{"formula": "Ba2CrO3F", "sg": "P4/nmm", "case": "(100) surface, 3.9 Å film", "xc": "DFT (r2SCAN)", "ionization energy [eV]": 2.34}